Calculated properties

r²SCAN gives a (101)-oriented surface of LaCr$_4$Al$_8$ (I4/mmm, tetragonal) (a half-occupied layer of Al termination above Al and Cr$_2$Al$_2$) an E$_{vac}$ − E$_F$ of 4.38 eV.

r²SCAN gives a (001)-oriented surface of URhGa$_5$ (P4/mmm, tetragonal) (UGa termination above 2 Ga) an E$_{vac}$ − E$_F$ of 3.21 eV.

r²SCAN gives a (101)-oriented surface of BaMg$_2$Si$_2$ (I4/mmm, tetragonal) (a half-occupied layer of Ba termination above Mg) an E$_{vac}$ − E$_F$ of 1.93 eV.

r²SCAN gives a (11$\bar{2}$0)-oriented surface of BaNbS$_3$ (P6$_3$/mmc, hexagonal) (a half-occupied layer of S termination above BaNbS) an E$_{vac}$ − E$_F$ of 4.18 eV.

r²SCAN predicts that a (001)-oriented surface of EuGe$_2$ (Cmmm, orthorhombic) (2 Ge termination above Eu) has an E$_{vac}$ − E$_F$ of 4.83 eV.

r²SCAN gives the (100) surface of MnV5O12 (C2) (ending in 3 O over O, 2 V and 2 O) an E$_{vac}$ − E$_F$ of 5.88 eV.

r²SCAN+rVV10 predicts that a (100)-oriented surface of Sb$_2$AsSe (Cm, monoclinic) (Sb termination above Se) has an E$_{vac}$ − E$_F$ of 4.12 eV.

r²SCAN gives the (021) surface of Pt3Cd (Cmmm) (ending in Pt3Cd over Pt3Cd) an E$_{vac}$ − E$_F$ of 5.02 eV.